Simulation summary

[HSE06 ΔSCF on r2SCAN geometries] melt-quenched amorphous InGaZnO₄ (quench rate 3 K/ps), O atom (neighbours Ga at 1.85 Å (which has 4 O), Ga at 2.04 Å (5 O), Ga at 2.19 Å (5 O), In at 2.19 Å (7 O)), defect-free, melt-quenched sample 7 (remark: not checked against measurements; a learned potential made the glass): core-electron binding energy shift ΔCEBE of O 1s from the O mean in the defect-free film = -0.22 eV
[HSE06 ΔSCF on r2SCAN+rVV10 geometries] amorphous Al₂O₃ with 7.2 OH groups/nm², O atom (in CHO2; bonded to C, and to Al of the surface) of reacted HCOOH (split into CHO2 (on Al) and H (on O)), surface coverage 0.90 nm⁻² (remark: not checked against measurements; one small patch, and a learned potential made the glass; the surface is metastable, as it has a lower form; other products may be lower): O 1s binding energy minus that of O bonded to C in gaseous HCOOH = -1.13 eV
[HSE06 ΔSCF] amorphous SiO₂ with an amorphous HfO₂ overlayer (model #2), O atom (bonded to 3 Hf at 1.95 to 2.25 Å; 4.6 Å into the amorphous HfO2 from the interface) in a stack (remark: atoms' shifts narrowly missed their lab check; one small model of the interface): O 1s core-electron binding energy shift (ΔCEBE), with the a-HfO₂ interior average set to zero = -0.31 eV
[LAK ΔSCF on r2SCAN geometries] amorphous In-Ga-Zn oxide (In:Ga:Zn = 2:1:1), O atom (neighbours In at 2.05 Å (which has 4 O), Ga at 2.07 Å (5 O), In at 2.14 Å (5 O), In at 2.40 Å (6 O); 3.67 Å from the defect) at an O vacancy holding two H (charge 0; as two H on metals; the missing O was bonded to 4 In; nearest metals In at 1.9 Å, In at 2.4 Å, In at 2.6 Å, In at 3.5 Å and In at 3.6 Å) (remark: not checked against measurements; a learned potential made the glass; includes a lasting rearrangement of the glass): core-electron binding energy shift ΔCEBE of O 1s from the O mean in the defect-free film = 0.63 eV
[r2SCAN ΔSCF on HSE06 geometries] o-phase Hf₀.₅Zr₀.₅O₂(100) on an amorphous SiO₂ layer, O atom (bonded to 2 Hf at 2.03 to 2.34 Å and 1 Zr at 2.19 Å; 2.9 Å into the orthorhombic Hf0.5Zr0.5O2 from the interface) in a stack (remark: atoms' shifts narrowly missed their lab check; one small model of the interface; the alloy is an ordered stand-in): O 1s core-level shift relative to the mean binding energy inside orthorhombic Hf₀.₅Zr₀.₅O₂ = -0.38 eV
[PBEsol ΔSCF on r2SCAN geometries] Si₂N₂O (disilicon dinitride oxide) (Cmc2₁), (F_O–O_N) defect complex, charge 0, atom: O with 2 Si at 1.65 to 1.66 Å, part of the defect (remark: such values missed their lab check): binding-energy shift of the O 1s photoemission peak from its position in the defect-free material = 0.51 eV
[r2SCAN ΔSCF on HSE06 geometries] HfO2/SiO2 on Si(001) (model 2), O atom (bonded to 5 Hf at 2.11 to 2.82 Å; 3.6 Å into the amorphous HfO2 from the SiO2/HfO2 interface nearest the channel's lower face) in a stack (remark: atoms' shifts narrowly missed their lab check; one small model of the interface; includes this model's interface dipole): O 1s binding energy minus its mean inside the amorphous SiO₂ on the top side of the channel = -2.37 eV
[PBEsol ΔSCF on r2SCAN+rVV10 geometries] α-cristobalite SiO2(101) with 2.4 OSiMe3 and 2.4 OH per nm², O atom (in C2H4O2; bonded to H and C) of reacted acetic acid (turned into C3H7O2 (with CH3 from the slab, on Si)), coverage 0.61 per nm² (remark: not checked against measurements; one of several forms of this termination; other products may be lower): XPS chemical shift of O 1s vs. O bonded to H and C in the free AcOH molecule = -2.60 eV